DFT results

ωB97X-D3(BJ) gives the gas-phase protolysis RuCp2 + CH3SH → Ru(CH3S)Cp + CpH a Ru-S distance (new bond in the first product) of 2.22 Å, a Ru-S Mayer bond order (new bond in the first product) of 1.00, a Hirshfeld charge on the Ru in the first product of 0.24 e, a H-C distance (new bond in the second product) of 1.11 Å and a H-C Mayer bond order (new bond in the second product) of 0.92.